{"formula": "LaSn3Se6", "sg": "P21/m, No. 11", "xc": "r2SCAN+rVV10", "N(EF) [per eV per atom]": 0.28}
{"formula": "K3IrF8", "sg": "I4/mmm, No. 139", "xc": "r2SCAN", "average volume per atom [Å³ per atom]": 16}
{"formula": "Ni2CuSb", "sg": "I4/mmm", "xc": "r2SCAN", "average Ni Bader charge [e]": -0.14, "average Cu Bader charge [e]": 0.10, "average Sb Bader charge [e]": 0.17}
{"formula": "Mn3O2F6", "sg": "Pc", "xc": "r2SCAN+U", "⟨V_Bader⟩(Mn) [Å3]": 7.3, "⟨V_Bader⟩(O) [Å3]": 12.4, "⟨V_Bader⟩(F) [Å3]": 13.0}